Simulation summary

Compound	Space group	System	Theory	Remark	Result
aqueous conversion of [Pt(SO4)(OH)2(H2O)3] (octahedral, singlet, ligand bound by 1 sulfuryl O) to [Pt(HSO4)(OH)3(H2O)2] (octahedral, singlet, ligand bound by 1 sulfuryl O, protonated at sulfuryl O)	-	balanced by liquid water; ligand, in any protonation state: sulfate	r²SCAN-D4/SMD//B3LYP-D4 with no outer waters	not checked against measurements	Gibbs energy change under standard-state conditions at 25 °C 4.4 kJ mol⁻¹
gaseous BH(iPr)2	-	name: diisopropylborane	binary-encounter-Bethe (BEB) theory on G0W0 levels//ωB97X-D3(BJ)	not checked against measurements	total electron ionization cross section at 100 eV 19.7 Å²; total electron ionization cross section at 200 eV 15.4 Å²; total electron ionization cross section at 500 eV 8.89 Å²; total electron ionization cross section at 1000 eV 5.36 Å²
wurtzite AlN co-doped with Li (16.7% of cation sites) and P (16.7% of cation sites)	-	stress-free, one quasi-random Al32Li8P8N48 cell, uniform polarization reversal through the layered hexagonal structure	r²SCAN	not checked against measurements	ΔEsw (switching barrier) 223.3 meV per formula unit; ΔE between final and initial polarization states, E_final − E_initial, with dopants kept on their original sites 3.7 meV per formula unit; c-axis spontaneous polarization, half the polarization change on switching 137.4 μC/cm²
pristine Ru(0001)	-	band of the symmetric Ru-F stretch of F bonded to three Ru (one mode per cell) at the reacting site before the step WF5* → WF4* + F* (earlier: WF6 dissociates at its bond to F), 1.0 nm² cell	rev-vdW-DF2	not checked against measurements	integrated IR absorption intensity per cell, polarised along the surface normal 5.1 km/mol
4H-SiC	P63mc	B on C's site next to a vacancy of C, on the quasi-cubic site of C and the quasi-cubic site of C, net spin 0 μB at charge +1 and 1 μB at charge 0	r²SCAN + one-dimensional multiphonon theory with HSE06 coupling	from an extrapolated curve; other routes probably dominate; such values missed their lab check badly, and real capture can be far faster	electron capture cross-section σn at 300 K via direct multiphonon emission, defect charge q = +1 before capture 8.4e-16 cm²
Sr/Hf co-doped zinc-blende GaN (12.5% Sr and 12.5% Hf, as fractions of cation sites)	-	stress-free, one quasi-random Ga36Sr6Hf6N48 cell	r²SCAN+rVV10	-	effective number of nearest neighbors of N 3.6; mean bond distance of N to its bonded neighbours 1.982 Å
(Zn, Zr) co-doped layered hexagonal GaN with 16.7% Zn and 16.7% Zr on the cation sites, layers held flat	-	clamped to the wurtzite phase's (0001) plane at +2% biaxial strain, one quasi-random Ga32Zn8Zr8N48 cell	r²SCAN	not checked against measurements	unit-cell parameter a 3.339 Å; unit-cell parameter c 4.873 Å
the gas-phase ligand exchange SiF4 + SiH(CH3)3 → SiHF3 + SiF(CH3)3	-	-	transition-state theory with Eckart tunneling on ωB97M-V//ωB97X-D3(BJ)	not checked against measurements	log10(k∞/cm³ molecule⁻¹ s⁻¹) at 100 °C -33.9; log10(k∞/cm³ molecule⁻¹ s⁻¹) at 200 °C -29.7; log10(k∞/cm³ molecule⁻¹ s⁻¹) at 300 °C -26.9; log10(k∞/cm³ molecule⁻¹ s⁻¹) at 400 °C -24.9
interstitial H near the interface of HfSiO4 on Si(001)	-	0.1 Å into the Si from interface 2, the lower (001) face of Si against HfSiO4, bonded to 1 O at charge +1, bonded to 1 Si at charge -1	HSE06	one site in one model	integrated spin density in charge state +1 0.00 Bohr magnetons; shortest bond length of the H atom, to O, charge state +1 0.985 Å; q_IAO(H), charge state +1 0.40 e
abstraction transition state of Ga(C2H5)3(g) + Br(g) → Ga(CH3CH)(C2H5)2(g) + HBr(g)	-	doublet path	ωB97X-D3(BJ)	-	bond-breaking C···H distance 2.75 Å; Mayer bond order of the breaking C–H bond 0.00; r(Br–H) for the bond being formed 1.42 Å; Mayer bond order of the developing bromine–hydrogen bond 0.95
shorted metal-ferroelectric-metal structure of Pca2_1 HfO2(001) with Ag(111) as top and bottom electrodes	-	8 cation planes thick, fcc Ag strained to fit the film, abrupt single-domain model, polarization counted from cubic fluorite	RPBE on r²SCAN+rVV10 geometries	the same calculation in r2SCAN+rVV10 missed its lab check; includes any change in the interface's bonding	n-type SBH difference between polarization states (away from minus toward the electrode) 0.04 eV
elementary step PtCl2(CO)2* → PtCl(CO)2* + Cl* on the Si-precovered (15.8 per nm²) Si-terminated PtSi(011) surface, axes b < a < c	-	1.58 nm² cell	harmonic transition-state theory on optB88-vdW//rev-vdW-DF2	the same calculation in rev-vdW-DF2 missed its lab check on clean surfaces' barriers; the barrier may be too high, as the path starts above the reactants' lowest state; the saddle has no imaginary mode on a rigid slab; the search may have missed a lower arrangement of the layer; the saddle is mainly another motion than the bond's breaking; may be too fast, as any rise to the separated fragments isn't counted	log10 γ at 300 °C, γ = reaction probability per gas-surface collision 0.0
(110) surface of silicon with every outermost atom terminated by a single hydrogen atom	-	etch step I2(g) → I (on the site's neighbour I) + I (on the site's neighbour Si), with the surface's Si-Si (the named bond) parted (the first reaction of I2 near the Si-Si chain bond of (*Si)(*SiH)SiI2; once the site has reacted with 1 HI), 1.25 nm² cell	rev-vdW-DF2//r²SCAN+rVV10	r2SCAN+rVV10 missed its lab check on barriers; a barrierless path may exist; a lower path may exist; another bond may react more easily	forward barrier from the adsorbed state 1.17 eV; TS energy relative to isolated reactants 0.48 eV; backward activation energy Ea,b 0.60 eV
Al(acac)(CH3)2* → Al(acac)(CH3)* + CH3* step on nickel (111)	-	acac: acetylacetonate	rev-vdW-DF2	this method puts whole depositions too far uphill; a pose with a barely broken bond is lower	ΔE_rxn (species adsorbed separately) -0.71 eV
N2H4(ads) → NH2NH(ads) + H(ads) on acetylacetonate-covered Rh(211) (1.7 ligands/nm²)	-	1.78 nm² cell, acac: acetylacetonate	harmonic transition-state theory on optB88-vdW//rev-vdW-DF2	the same calculation in rev-vdW-DF2 missed its lab check on clean surfaces' barriers; any barrier to entering the layer is left out	log10 γ (reaction probability per gas-phase collision with the surface, no blocking by the layer, 300 °C) 0.0
amorphous phase of In-Ga-Zn-O with 1:3:6 cation stoichiometry	-	Zn atom (bonded to 3 O and 1 H; to 4 O without the defect; 1.67 Å from the defect) at an O vacancy holding two H (charge 0; as two H on metals; the missing O was bonded to 4 Zn; nearest metals Zn at 1.8 Å, Zn at 2.1 Å, Zn at 2.4 Å, Zn at 2.8 Å and Ga at 3.4 Å)	LAK on r²SCAN geometries	such values missed their lab check; a learned potential made the glass	C_Q (e²qQ/h) of ⁶⁷Zn -10.2 MHz
Ge–Ge bond-breaking reaction between water and GeH(GeH3)2-GeH3 (a cluster representing germanium) under aqueous conditions with NH3 as the assisting species	-	3 further explicit waters, etchant at 1 mol/L, direct path with no adduct	ωB97M-V/SMD//B3LYP-D4	this method missed its lab check; ωB97M-V's barriers for Ge and SiGe are far above those from measured etch rates	electronic part (gas phase) of the Gibbs activation barrier at 25 °C 119.4 kJ mol⁻¹; contribution of implicit solvation to the free energy of activation at 25 °C -15.2 kJ mol⁻¹; zero-point vibrational energy (ZPVE) contribution to the Gibbs energy of activation at 25 °C -9.3 kJ mol⁻¹; thermal enthalpy contribution to the Gibbs free energy of activation at 25 °C -0.1 kJ mol⁻¹; activation entropy term −TΔS‡ at 25 °C 53.4 kJ mol⁻¹
amorphous InGaZnO4 with 6.9 OH per nm²	-	band of the O-H stretch of OH bonded to Ga (one mode per cell) at the reacting site before the step O-GaMe2* + H2O → O-GaMe(OH)* + CH4 (earlier: GaMe3 binds at O-H and loses Me as CH4), 1.2 nm² cell	rev-vdW-DF2	one small patch, and a learned potential made the glass	mean internuclear distance r of the bonds taking part in the stretch 0.973 Å
tetragonal Hf0.5Zr0.5O2:Ga,P (P42/nmc, 6.25% Ga and 6.25% P relative to all cations)	-	stress-free, one quasi-random Hf14Zr14Ga2P2O64 cell	r²SCAN+rVV10	the tetragonal cell is distorted, and is tetragonal only on average	density ρ 7.808 g/cm³; effective polar vibrational mode frequency 262 cm⁻¹
holmium-doped HfO2, monoclinic P21/c polymorph, 18.8% cation-site substitution, 4.69% of O sites vacant as compensation	-	stress-free, one quasi-random Hf26Ho6O61 cell	HSE06	-	direction-averaged clamped-strain static permittivity 16.5; smallest principal static relative permittivity, strain-clamped 14.8; middle principal static relative permittivity at fixed strain 16.9; highest principal static relative permittivity at constant strain 17.8
solid Cu(C5H2F7N2)2 (C5H2F7N2 has SMILES N=C(C(F)=C([NH-])C(F)(F)F)C(F)(F)F)	-	molecular crystal, space group P42/n, 4 formula units per primitive cell	rev-vdW-DF2	-	Cu-N bond length (avg.) 1.957 Å; min. intermol. F-H dist. 2.36 Å; minimum intermolecular F–F distance 2.74 Å; min. intermol. F-N dist. 3.03 Å; min. intermol. Cu-C dist. 3.58 Å
reaction RhCl(CO)2* → RhCl(CO)* + CO* on Si-terminated MnP-type RhSi(011) (axes b < a < c) precovered with 7.6 Cl per nm²	-	1.58 nm² cell	harmonic transition-state theory on r²SCAN+rVV10//rev-vdW-DF2	the same calculation in rev-vdW-DF2 missed its lab check on clean surfaces' barriers; the layer rearranges into a higher form than its reference, and a lower one may exist; any barrier to entering the layer is left out; may be too fast, as any rise to the separated fragments isn't counted	log10 γ (reaction probability per gas-phase collision with the surface, no blocking by the layer, 300 °C) 0.0
amorphous Ga-Zn-O with Ga:Zn = 1:1	-	O atom (bonded to 2 Ga and 1 Zn; 3.18 Å from the defect) at interstitial H (charge -1; as a hydroxyl; nearest metals Zn at 2.6 Å, Ga at 2.6 Å, Zn at 2.7 Å, Zn at 2.8 Å and Ga at 2.9 Å)	LAK on r²SCAN geometries	such values missed their lab check; a learned potential made the glass; metals trap two of the electrons; the sign means little, as η is near 1	electric quadrupole coupling constant C_Q of the O-17 nucleus 4.16 MHz
Mn substituting for Al at the Σ7 (321)[-111] symmetric tilt grain boundary in CsCl-type NiAl	-	one solute atom per 0.92 nm²	RPBE	not checked against measurements	E_seg at the most stable segregation site, relative to a substitutional site in bulk NiAl (negative if bound) -0.15 eV
protolytic ligand substitution of In(CH3)3(g) with (CH3)2NNH2(g) that produces In(CH3N(CH3)NH)(CH3)2(g) and releases CH4(g)	-	-	PW6B95-D3(BJ)//ωB97X-D3(BJ)	-	molar reaction enthalpy ΔrH at T = 298 K -52.4 kJ mol⁻¹
monoclinic ZrO2	P21/c	Y on Zr's site, charge 0, spin 1/2, about C1 symmetry, nucleus: Zr with 7 O at 2.06 to 2.19 Å, 2.19 Å from the atom with the most spin	DD-PBE0 on HSE06 geometries	a lower, rearranged state exists; the isotropic part lacks core polarization	b(⁹¹Zr) (axial hf coupling, A∥ = a + 2b) 0.51 MHz
the aqueous cleavage of the Si-Si bond of SiH(SiH3)2-SiH3 (a cluster model of silicon) by F⁻	-	no further explicit waters, etchant at 1 mol/L, associative path	DLPNO-CCSD(T)/CBS//B3LYP-D4 plus ωB97M-V/SMD solvation	this method missed its lab check; rough, as its top isn't a saddle; with so few waters the barrier may be far off	ΔG‡ at 25 °C (maximum rise in G from the reactants or any prior minimum) 61.8 kJ mol⁻¹; log10 of the Eyring rate constant per bond (s⁻¹) at 25 °C and 1 M etchant 2.0
Al(CH3)3 adsorbed on Al-terminated γ-TiAl(110) precovered with 3.7 CH3CH(CH3)O per nm²	-	1.37 nm² cell	r²SCAN+rVV10//rev-vdW-DF2	the search may have missed a lower arrangement of the layer; the slab's lower magnetic state isn't used; a rough estimate, and no saddle	molecular penetration barrier of the covering layer, gas-phase reference -0.02 eV
GeH4 adsorbed on a free monolayer of WS2	-	coverage 0.72 per nm², intact	r²SCAN+rVV10	-	E_def(surface) 0.00 eV; adsorbate preparation energy 0.00 eV; interaction energy between the deformed adsorbate and the deformed surface -0.18 eV; dispersion component of the adsorption energy from the nonlocal correlation functional -0.14 eV; ΔE_ZPE on adsorption 0.02 eV; highest harmonic ν̃ of the adsorbate 2164 cm⁻¹
a-SiO2 functionalized with OH at 4.1 groups/nm²	-	C atom (in C8H11O2Si; bonded to 3 H and O; one of 2 alike) of the adsorbed product of the step O-H* + SiPh(OMe)3 → O-SiPh(OMe)2* + MeOH, coverage 0.69 per nm²	HSE06 ΔSCF on r²SCAN+rVV10 geometries	not checked against measurements; one small patch, and a learned potential made the glass; the surface is metastable, as it has a lower form; the product may have lower forms	shift of the C 1s binding energy relative to C bonded to 3 H and O in gaseous SiPh(OMe)3 0.30 eV
reaction N2H4* → 2 NH2* on Ir(211) precovered with 1.6 (MeCp) per nm²	-	1.82 nm² cell	harmonic transition-state theory on rev-vdW-DF2	this method missed its lab check on clean surfaces' barriers	log₁₀ of the forward rate constant kf (s⁻¹) at 200 °C 11.9; log₁₀ of the forward rate constant kf (s⁻¹) at 300 °C 12.2; log₁₀ of the forward rate constant kf (s⁻¹) at 400 °C 12.4; log10 of the reverse rate constant in s⁻¹ at 300 °C, per site at unit coverages -10.2
Si0.5Ge0.5(100) bearing OH at the Si end and H at the Ge end of each dimer, zigzagging along the dimer row	-	band of the antisymmetric Mo-O stretch of O bonded to Mo (one mode per cell) at the reacting site after the step O-H* + MoO2Cl2 → O-MoO2Cl* + HCl, 1.2 nm² cell	PBEsol	one random arrangement of the alloy; the product may have lower forms	harmonic frequency 942 cm⁻¹